{"compound": "BaSrGdNbO6", "space_group": "P21", "system": "(112) surface", "method": "r2SCAN+rVV10", "E_surf [J/m2]": 1.3}
{"compound": "Ga7Ti(BF4)8", "space_group": "P1", "system": "(-211) surface", "method": "r2SCAN meta-GGA", "remark": "perhaps lowered by a distortion", "E_surf [J/m2]": 0.1}
{"compound": "Cd₂GeP₄", "space_group": "Pnma", "system": "(013) surface", "method": "r2SCAN meta-GGA", "E_surf [J/m2]": 0.7}
{"compound": "BiSbTeSe₂", "space_group": "R3m", "system": "(112̄0) surface", "method": "r2SCAN+rVV10", "E_surf [J/m2]": 0.5}
{"compound": "Cu₂Pd₃Sr", "space_group": "P6/mmm", "system": "(213̄1) surface", "method": "r2SCAN+rVV10", "E_surf [J/m2]": 1.6}
{"compound": "In₂CdGeN₄", "space_group": "I4̄2m", "system": "(102) surface", "method": "r2SCAN meta-GGA", "E_surf [J/m2]": 1.6}
{"compound": "inverse spinel magnesium indate", "space_group": "Imma", "system": "(001) surface", "method": "r2SCAN meta-GGA", "remark": "may be polar", "E_surf [J/m2]": 1.5}
{"compound": "In₃Zr", "space_group": "I4/mmm", "system": "(112) surface", "method": "r2SCAN meta-GGA", "E_surf [J/m2]": 0.9}